First-principles data

| Compound | Symmetry | Case | Theory | Remark | Isotropic ²⁷Al HFCC [MHz] | ²⁷Al anisotropic hyperfine constant b (A∥ = a + 2b) [MHz] |
|---|---|---|---|---|---|---|
| wurtzite AlN | P63mc | C on Al's site, charge +2, spin 1/2, about Cs symmetry, nucleus: Al with 4 N at 1.89 to 1.90 Å, 4.61 Å from the atom with the most spin, mean of 2 alike | r2SCAN on HSE06 geometries | the isotropic part lacks core polarization | 5.28 | 1.31 |
| alpha-Al2O3 | R-3c | Mg on Al's site next to interstitial H, charge +1, spin 1/2, about C1 symmetry, nucleus: Al with 6 O at 1.84 to 2.05 Å, 1.99 Å from the atom with the most spin | DD-PBE0 on HSE06 geometries | this charge is never the stable one; the isotropic part lacks core polarization | -12.9 | 1.02 |